r2SCAN+rVV10 run on F/α-cristobalite SiO2(101) at a coverage of 4.9 nm⁻², etch step (*O)3SiF + H(g) → (*O)2SiF• + *OH (H• breaking the Si-O back bond, from the O side), 1.63 nm² surface cell (remark: charges from the smooth valence density) finished: Bader charge of the reacting O atom at the transition state = -1.41 e, Bader charge of the reacting Si atom at the transition state = 2.95 e, Bader charge of the reacting H atom at the transition state = 0.13 e
r2SCAN+rVV10 run on hydroxylated β-Ga2O3(010) with 5.8 terminal and 5.8 bridging OH/nm², reaction O-H* + Ga(tBu)3 → O-Ga(tBu)2* + isobutane (first ligand exchange), 1.37 nm² surface cell finished: Bader charge of the reacting O atom at the transition state = -1.28 e, Bader charge of the reacting H atom at the transition state = 0.43 e, Bader charge of the reacting Ga atom at the transition state = 1.34 e, Bader charge of the reacting C atom at the transition state = -0.30 e
r2SCAN+rVV10 run on amorphous HfO2 with an OH coverage of 6.7 nm⁻², etch step *Hf + *OH + HF(g) + NH3(g) → *Hf-F + H2O(g) + NH3(g) (HF turning OH into H2O, with NH3 as the proton's relay), 1.19 nm² surface cell (remark: one patch of a glass that a learned potential made; the saddle covers only a later part of the step) finished: Bader charge of the reacting O atom at the transition state = -1.25 e, Bader charge of the reacting F atom at the transition state = -0.77 e, Bader charge of the reacting N atom at the transition state = -1.15 e
r2SCAN+rVV10 run on hydroxylated α-Al2O3(0001), with 15.3 bridging OH per nm², reaction O-H* + (O)2SiH(NMe2)* → (O)3SiH* + HNMe2 (later ligand exchange; following O-H* + SiH(NMe2)3 → O-SiH(NMe2)2* + HNMe2 and then O-H* + O-SiH(NMe2)2* → (O)2SiH(NMe2)* + HNMe2; the grafted Si is bonded to two O of the surface), 1.37 nm² cell (remark: charges from the smooth valence density) finished: Bader charge of the reacting O atom at the transition state = -1.58 e, Bader charge of the reacting H atom at the transition state = 0.57 e, Bader charge of the reacting Si atom at the transition state = 3.05 e, Bader charge of the reacting N atom at the transition state = -1.43 e